Computed values

Formula, Space group, Functional, Result
tetragonal intermetallic Pd₂PtAu, P4/mmm, PET-OMat-S (machine-learned potential), average volume per atom 16.0 Å3/atom
Au2In, Fd-3m, LDA, ΔHf -0.05 eV atom⁻¹
tetragonal GeS₂, P4₁2₁2, PBEsol, largest normal-mode wavenumber at the simulation cell's Brillouin-zone center 419.0 cm^-1
trigonal cobalt gallium germanide Co₂Ga₂Ge, P-3m1, LDA, D(E) averaged from about 0.2 eV below to about 0.2 eV above EF 0.655 states/eV per atom